Task: estimate the r²SCAN+rVV10 with independent particles and HSE06's gap, where absorption reaches 1 per μm result for Ag1 In1 Se4 Zn2 (Pmn21) (gap: HSE06, wavelength: 1550, thickness: 500).
Answer: photon energy at α = 1 × 10⁴ cm⁻¹ 1.68 eV

Q: What does r²SCAN with independent particles and r²SCANh's gap, where absorption reaches 1 per μm give for hexagonal perovskite Ba5Nb4O15 (gap: own, wavelength: 589, thickness: 500) (remark: 0.39 eV above the gap)?
A: The photon energy at α = 1 × 10⁴ cm⁻¹ is 4.44 eV.

Q: What does r²SCAN with independent particles and HSE06's gap, where absorption reaches 1 per μm give for NdS2 (P21/c) (remark: by direct transitions alone, 1.51 eV above the indirect gap)?
A: The photon energy at α = 1 × 10⁴ cm⁻¹ is 2.55 eV.

Task: estimate the r²SCAN with independent particles and r²SCAN's gap, where absorption reaches 1 per μm result for α-zinc orthosilicate (gap: own, wavelength: 589, thickness: 500) (remark: 0.35 eV above the gap).
Answer: photon energy at α = 1 × 10⁴ cm⁻¹ 3.84 eV

Q: What does r²SCAN with independent particles and HSE06's gap, where absorption reaches 1 per μm give for ferroelectric lithium metatantalate (gap: HSE06, wavelength: 589, thickness: 500) (remark: by direct transitions alone, 0.05 eV above the indirect gap)?
A: The photon energy at α = 1 × 10⁴ cm⁻¹ is 5.47 eV.

Q: What does r²SCAN with independent particles and HSE06's gap, where absorption reaches 1 per μm give for Al1 B1 Cu2 Se4 (I-4) (gap: HSE06, wavelength: 800, thickness: 500)?
A: The photon energy at α = 1 × 10⁴ cm⁻¹ is 2.83 eV.

Task: estimate the r²SCAN with independent particles and HSE06's gap, where absorption reaches 1 per μm result for B2 Ge1 O6 Sr1 (R-3) (remark: by direct transitions alone, 0.36 eV above the indirect gap).
Answer: photon energy at α = 1 × 10⁴ cm⁻¹ 6.88 eV

Task: estimate the r²SCAN with independent particles and HSE06's gap, where absorption reaches 1 per μm result for Ag2 S2 Se1 Sn1 (Cc) (gap: HSE06, wavelength: 589, thickness: 500).
Answer: photon energy at α = 1 × 10⁴ cm⁻¹ 0.94 eV

Task: estimate the r²SCAN+U with independent particles and r²SCAN+U's gap, where absorption reaches 1 per μm result for Mn3 O6 W1 (R-3) (remark: by direct transitions alone, 0.24 eV above the indirect gap).
Answer: photon energy at α = 1 × 10⁴ cm⁻¹ 2.10 eV

Q: What does r²SCAN+U with independent particles and r²SCAN+U's gap, where absorption reaches 1 per μm give for O7 W2 Y2 (C2/m) (remark: by direct transitions alone, 0.09 eV above the indirect gap)?
A: The photon energy at α = 1 × 10⁴ cm⁻¹ is 1.51 eV.

Task: estimate the r²SCAN+U with independent particles and r²SCAN+U's gap, where absorption reaches 1 per μm result for Co1 Fe8 O16 Zn3 (P-4m2) (remark: 1.00 eV above the gap).
Answer: photon energy at α = 1 × 10⁴ cm⁻¹ 2.28 eV

Q: What does r²SCAN with independent particles and HSE06's gap, where absorption reaches 1 per μm give for Ag3SbO4 (P4122) (gap: HSE06, wavelength: 589, thickness: 500) (remark: by direct transitions alone, 0.48 eV above the indirect gap)?
A: The photon energy at α = 1 × 10⁴ cm⁻¹ is 1.67 eV.